Compound & Case & Theory & Remark & Base-10 logarithm of the per-site net rate in s⁻¹ at 250 °C, assuming no competing reactions & Base-10 logarithm of the per-site net rate in s⁻¹ at 400 °C, assuming no competing reactions & Base-10 logarithm of the per-site net rate in s⁻¹ at 550 °C, assuming no competing reactions \\
\hline
OH-terminated amorphous SiO2 (4.1 OH nm⁻²) & reaction O-H* + MoO2Cl2 → O-MoO2Cl* + HCl at a full inhibitor layer of butyl(dimethylamino)dimethylsilane (bound by SiMe2(nBu)(NMe2) + H* → SiC6H15* + C2H7N; 2.1 per nm²), less one molecule per cell,, 1.45 nm² cell, gas at 10 Pa & transition-state theory on ωB97M-V//r²SCAN+rVV10 & not checked against measurements; one patch of a glass that a learned potential made; the slab has a lower form; with estimated vibrations & -1.9 & -1.7 & -1.5 \\